{"compound": "TlBSe3", "space_group": "Cc", "system": "(010) surface", "method": "r2SCAN", "γ_surf [J m⁻²]": 0.09}
{"compound": "NbRuP", "space_group": "Pnma", "method": "r²SCAN+rVV10", "shear modulus of elasticity [GPa]": 129, "Young's modulus (Y) [GPa]": 333}